Simulation summary

HSE12s gives the (11-20) face of SnCsSb (space group P63mc, No. 186) (9.0 Å thin film) a calculated smallest direct gap of 0.871 eV.

GAM gives Cu3CaSi3GeO12 (space group R-3, No. 148) a heat of formation of -1.49 eV per atom.

DFT-HSE06 predicts that the (10-10) face of Zn3PdY3Ge2 (space group P-62m, No. 189) (5.9 Å thin film) has a calculated E_gap of 0.00 eV.

DFT-r2SCAN gives the (10-10) face of AlZn2PdY4 (space group R-3m, No. 166) (4.3 Å thin film) an average nearest-neighbor distance ⟨dNN⟩ of 2.870 Å, a slab thickness between the outermost nuclei of 3.411 Å and a shortest nearest-neighbor distance of 2.726 Å.

SevenNet-0 (machine-learned potential) predicts that neutral phosphorus on the rhodium site (site 2 of 2) in Rh2LaP2 (space group P3221, No. 154) (30 atoms per supercell, pure elements as reference) has a defect formation enthalpy ΔHf of 1.77 eV.

DFT-r2SCAN gives the (100) face of InAg2Au (space group I-4m2, No. 119) (8.3 Å thin film) a γ_surf of 0.87 J/m2.

r2SCAN+D3(BJ) gives HfAg2RbCsSe4 (space group P2, No. 3) a calculated maximum gap around the Fermi energy of 2.152 eV and a calculated electronic gap between occupied and empty levels of 2.152 eV.

DFT-PBEsol gives antimony incorporated on the molybdenum sublattice (8-fold site) in a sheet of MoSTe (substitution level 1/12) a work function of 4.81 eV.